Calculated properties

crystal; space group; case; functional; remark; result
wurtzite GaN; P63mc; S on N's site next to interstitial H, charge 0; r²SCAN; such values missed their lab check, which had only other elements; "initial-state Ga 2p binding-energy shift from the perfect crystal (one atom 0.4 Å from the defect's centre) -0.21 eV; initial-state Ga 2p binding-energy shift from the perfect crystal (mean over 2 atoms 3.1 Å from the defect's centre, the lower in value of 2 sorts there) -0.26 eV; initial-state Ga 2p binding-energy shift from the perfect crystal (one atom 3.1 Å from the defect's centre, the higher in value of 2 sorts there) -0.02 eV; initial-state Ga 2p binding-energy shift from the perfect crystal (mean over 3 atoms 3.5 Å from the defect's centre) 0.49 eV; initial-state Ga 2p binding-energy shift from the perfect crystal (one atom 4.4 Å from the defect's centre) -0.03 eV"
beta-Ga2O3; C2/m; interstitial C, charge +2; r²SCAN; such values missed their lab check, which had only other elements; initial-state Ga 2p binding-energy shift from the perfect crystal (one atom 3.8 Å from the defect's centre) 1.10 eV
ZB gallium(III) arsenide; -; complex formed by H at an interstitial site and a Si substitutional on As, charge state 0; r²SCAN; "such values missed their lab check, which had only other elements; one k-point can split like atoms by about 0.3 eV"; "initial-state Ga 2p binding-energy shift from the perfect crystal (one atom 2.5 Å from the defect's centre) 0.25 eV; initial-state Ga 2p binding-energy shift from the perfect crystal (one atom 2.6 Å from the defect's centre) -0.44 eV; initial-state Ga 2p binding-energy shift from the perfect crystal (mean over 2 atoms 2.7 Å from the defect's centre) -0.44 eV"
InGaZnO4; P2/m; Re on Ga's site, Ga and Zn ordered in rows, charge +4; r²SCAN; such values missed their lab check, which had only other elements; "initial-state Ga 2p binding-energy shift from the perfect crystal (one atom 3.3 Å from the defect's centre) 1.64 eV; initial-state Zn 2p binding-energy shift from the perfect crystal (mean over 2 atoms 3.4 Å from the defect's centre) 1.77 eV; initial-state Ga 2p binding-energy shift from the perfect crystal (mean over 2 atoms 3.5 Å from the defect's centre) 1.60 eV; initial-state Zn 2p binding-energy shift from the perfect crystal (mean over 2 atoms 3.5 Å from the defect's centre, the lower in value of 2 sorts there) 1.58 eV; initial-state Zn 2p binding-energy shift from the perfect crystal (mean over 2 atoms 3.5 Å from the defect's centre, the higher in value of 2 sorts there) 1.67 eV; initial-state In 3d binding-energy shift from the perfect crystal (one atom 3.8 Å from the defect's centre) 1.32 eV"